Simulation summary

We ran GGA-PBEsol on perovskite TiHgO3 (space group R-3c) ([1-100] axis strained uniaxially by +1%) and found that its harmonic average of the effective mass of holes over crystal directions is 3.673 m0, its strain energy is 0.733 meV/atom and its uniaxial tensile stress (negative in compression) is 2.223 GPa.
We ran GFN1-xTB (tight binding) on GeSi2 (space group Cm) ([001] axis strained uniaxially by +1.5%) (remark: doubtful: the gap is so narrow that the bands may be inverted) and found that its harmonic average of the effective mass of holes over crystal directions is 0.261 m0.
We ran PBE+D3(BJ) on Al4PAs3 (space group Cm) (using the Ga4PAs3 cell parameters) and found that its harmonic average of the effective mass of holes over crystal directions is 0.268 m0.
We ran LDA on GaBNP (space group P-6m2) ((0001) biaxial strain, ε = +1%) and found that its harmonic average of the effective mass of holes over crystal directions is 0.220 m0, its strain energy is 5.016 meV/atom and its mean in-plane stress σ∥ (positive = tensile) is 5.608 GPa.
We ran GGA-PBEsol on GaInS2Te (space group Imm2) and found that its harmonic average of the effective mass of holes over crystal directions is 0.532 m0.
We ran r²SCAN on AlScBi2O6 (space group P4/mmm) (pressure: 16 GPa) (remark: doubtful) and found that its harmonic average of the effective mass of holes over crystal directions is 1.362 m0.
When B4N3P (space group Cm) ((001) biaxial strain, ε = +1.5%) is calculated with GFN1-xTB (tight binding), the harmonic average of the effective mass of holes over crystal directions is 0.554 m0, the strain energy is 6.510 meV/atom and the mean in-plane stress σ∥ (positive = tensile) is 9.197 GPa.
When BiLi7O6 (space group R3) is calculated with r2SCAN+SOC (remark: doubtful), the harmonic average of the effective mass of holes over crystal directions is 3.429 m0.
We ran r2SCAN+D4 on BSb (space group F-43m) and found that its harmonic average of the effective mass of holes over crystal directions is 0.196 m0.
When Ta2PbLi2O7 (space group I4/mmm) is calculated with GGA-PBE, the harmonic average of the effective mass of holes over crystal directions is 0.990 m0.
When PtSnS4 (space group P3m1) is calculated with LDA, the harmonic average of the effective mass of holes over crystal directions is 1.019 m0.
When Zn3MgS3Se (space group R3m) is calculated with GGA-PBE, the harmonic average of the effective mass of holes over crystal directions is 0.411 m0.
When TiHfSr2O6 (space group I4/m) (using the Sr2HfZrO6 cell parameters) is calculated with GGA-PBE (remark: doubtful), the harmonic average of the effective mass of holes over crystal directions is 1.807 m0.
We ran LDA on GaAl2BAs4 (space group P-42m) and found that its harmonic average of the effective mass of holes over crystal directions is 0.185 m0.
We ran r²SCAN on WNa2O4 (space group Cmcm) (remark: doubtful) and found that its harmonic average of the effective mass of holes over crystal directions is 3.693 m0.
When AuCa2N (space group Fm-3m) (pressure: 5 GPa) is calculated with GGA-PBEsol (remark: doubtful: the gap is so narrow that the bands may be inverted), the harmonic average of the effective mass of holes over crystal directions is 0.225 m0.
When GeSi3O8 (space group C2/m) is calculated with GGA-PBE, the harmonic average of the effective mass of holes over crystal directions is 1.302 m0.
When SnCdO3 (space group R32) ((0001) biaxial strain, ε = -1.5%) is calculated with GGA-PBEsol (remark: doubtful), the harmonic average of the effective mass of holes over crystal directions is 1.440 m0.
When Sr2SbF (space group P4/mmm) is calculated with RPBE, the harmonic average of the effective mass of holes over crystal directions is 0.121 m0, the Hill-averaged shear modulus GH is 24.50 GPa, the modulus of elasticity (Hill average) is 60.27 GPa, the elastic tensor component C11 is 70.60 GPa and the elastic tensor component C12 is 33.94 GPa.
When Be2Cd2Se3Te (space group Pmm2) is calculated with GGA-PBE (remark: doubtful), the harmonic average of the effective mass of holes over crystal directions is 0.519 m0.
We ran GLLB-SC on PbAs2CSe5 (space group P3m1) (remark: doubtful: the gap is so narrow that the bands may be inverted) and found that its harmonic average of the effective mass of holes over crystal directions is 0.203 m0.
When Na4Br3Cl (space group Pm-3m) (pressure: 1 GPa) is calculated with GGA-PBEsol, the harmonic average of the effective mass of holes over crystal directions is 0.970 m0.
We ran GGA-PBE on In2Sc3N5 (space group I4/mmm) and found that its harmonic average of the effective mass of holes over crystal directions is 0.490 m0, its Hill-averaged shear modulus GH is 118.4 GPa, its modulus of elasticity (Hill average) is 291.6 GPa, its elastic tensor component C11 is 362.7 GPa and its elastic tensor component C12 is 66.94 GPa.
When AgRbSe (space group F-43m) is calculated with SCAN, the harmonic average of the effective mass of holes over crystal directions is 0.400 m0.
We ran r²SCAN on Sn3N4 (space group P31c) (remark: doubtful) and found that its harmonic average of the effective mass of holes over crystal directions is 1.491 m0.
When Sn2CO6 (space group C222) is calculated with GGA-PBE (remark: doubtful), the harmonic average of the effective mass of holes over crystal directions is 5.294 m0.
We ran GGA-PBE on CrNaSe2 (space group C2/m) (remark: not the ground state) and found that its harmonic average of the effective mass of holes over crystal directions is 0.491 m0 and its maximum local spin moment is 2.899 μ_B. In the lab, CrNaSe2 (R-3m) shows an ordered moment of 2.36 μB (for Cr, powder neutron diffraction).
When Tl2CO3 (space group C2/m) ((010) biaxial strain, ε = +4.5%) is calculated with r²SCAN (remark: doubtful), the harmonic average of the effective mass of holes over crystal directions is 2.229 m0.
We ran GLLB-SC on Zn2CdMgS4 (space group P3m1) ([0001] axis strained uniaxially by -1%) and found that its harmonic average of the effective mass of holes over crystal directions is 0.624 m0.
When Sn2LaKO6 (space group P4/mmm) ([001] axis strained uniaxially by +2%) is calculated with GGA-PBEsol (remark: doubtful), the harmonic average of the effective mass of holes over crystal directions is 1.991 m0.
When ZrSnO3 (space group P4mm) is calculated with GGA-PBE, the harmonic average of the effective mass of holes over crystal directions is 0.513 m0.
We ran GGA-PBEsol on SrCaZr2O6 (space group P4/mmm) (remark: doubtful) and found that its harmonic average of the effective mass of holes over crystal directions is 1.261 m0.